First-principles data

| crystal | case | functional | remark | E_seg relative to a substitutional site in bulk NiAl (negative if bound) [eV] |
|---|---|---|---|---|
| Cu incorporated on an interfacial Al lattice site in a commensurate NiAl(110)/Ru(0001) heterostructure | most compressed Al site, 0.93 nm² per solute atom, 8:15 surface-cell supercell match, 30° in-plane twist, strain of -0.2% and -2.2% applied to Ru | DFT (r2SCAN) | not checked against measurements; an idealized interface, with no sites tried inside the Ru | 0.00 |